First-principles data

Formula & Method & Remark & Ratio of maximum to minimum directional lattice thermal conductivity at room temperature from the Boltzmann transport equation with the r2SCAN functional & r2SCAN BTE phonon thermal conductivity κ$_{ph}$ in the direction of poorest heat conduction at room temperature [W/(m·K)] & r2SCAN direction-averaged lattice thermal conductivity κ$_L$ at room temperature [W/(m·K)] \\
\hline
jacobsite (MnFe$_2$O$_4$) & Boltzmann equation in r²SCAN & without scattering by electrons or spins & 1.00 & 12.35 & 12.35 \\